{"formula": "Co4 Ni1 Ru1", "sg": "Amm2, orthorhombic", "xc": "vdW-DF", "net spin moment [μ_B/atom]": 1.02}
{"formula": "Pb3 Ti5", "sg": "P63/mcm, hexagonal", "case": "uniaxial ε_[0001] = +2.4%, ε_⊥ = 0", "xc": "vdW-DF", "electronic density of states near the Fermi level (within about 0.4 eV) [states/eV per atom]": 1.106}